We ran DFT (PBEsol) on TaTi₂C₃ (P-3m1, No. 164) and found that its density of states within about 0.4 eV of the Fermi level is 0.256 states/eV per atom.
When MgLa₃Al₂ (P4/mmm, No. 123) is calculated with PET-MAD-S 1.6 (machine-learned potential) (remark: without LO-TO splitting), the top optical phonon is 186 cm⁻¹.
When a neutral Sn interstitial in Sr2Pd3InSn4 (P-4m2) (30-atom cell) is calculated with DFT (PBEsol), the density of states within about 0.4 eV of the Fermi level is 0.358 states/eV per atom.
When phosphorus on the oxygen site (P_O) (5-fold site) in orthorhombic perovskite barium metaplumbate (substitution level 1/18) is calculated with r2SCAN meta-GGA, the theoretical widest gap near the Fermi level is 0.340 eV and the theoretical gap between filled and empty levels is 0.340 eV.
We ran PBEsol+DMFT on a (101) slab of Pt₄NiAg (P4/mmm, No. 123) (t_film = 8.0 Å) and found that its theoretical band gap is 0.00 eV.
When titanium on the hafnium site (Ti_Hf) in Hf₄Mn (I4/m, No. 87) (substitution level 1/20) is calculated with r2SCAN+SOC, the density of states within about 0.4 eV of the Fermi level is 0.890 states/eV per atom.
We ran MS-PBEl on Sc3ZnN2 (P63/mmc) and found that its density of states within about 0.4 eV of the Fermi level is 0.458 states/eV per atom.
We ran DFT (PBEsol) on arsenic on the silicon site (As_Si) in Y₂Pt₄Ga₃Si (P-4m2, No. 115) (substitution level 1/4) and found that its density of states within about 0.4 eV of the Fermi level is 0.440 states/eV per atom.